Simulation summary

| crystal | system | method | remark | activation energy for molecular desorption from the Arrhenius equation at 250 °C [eV] | log10(k_des/s⁻¹) for molecular desorption at 150 °C | log10(k_des/s⁻¹) for molecular desorption at 250 °C | log10(k_des/s⁻¹) for molecular desorption at 350 °C | log10(k_des/s⁻¹) for molecular desorption at 450 °C |
|---|---|---|---|---|---|---|---|---|
| amorphous HfO2 film surface with an areal OH density of 6.7/nm² | bis(tert-butylimido)bis(dimethylamido)molybdenum adsorbed, 2.39 nm² cell | transition-state theory on ωB97M-V//r2SCAN+rVV10 | not checked against measurements; one patch of a glass that a learned potential made | 1.73 | 2.9 | 6.8 | 9.5 | 11.4 |